First-principles data

formula & space group & system & theory & volume of the crystal at 1000 K, by ab initio dynamics [Å³ per atom] \\
\hline
As$_{32}$Be$_{16}$NiSi$_{16}$ & P1 & temperature: 1000, phases: crystal & r²SCAN & 19.21 \\
Al$_{25}$N$_{27}$Y$_{2}$ & F222 & temperature: 1000, phases: crystal & r²SCAN & 11.11 \\
BaZr4N6 & C2/c & temperature: 1000, phases: crystal & r²SCAN & 16.03 \\
Bi$_{2}$Mg$_{5}$Te$_{2}$ & I$\bar{4}$2d & temperature: 1000, phases: crystal & r2SCAN+rVV10 & 32.95 \\
Al$_{8}$Ni$_{7}$Sr & R3m & temperature: 1000, phases: crystal & r²SCAN & 15.02 \\
Nb6HgAl & P4/nmm & temperature: 1000, phases: crystal & r²SCAN & 18.87 \\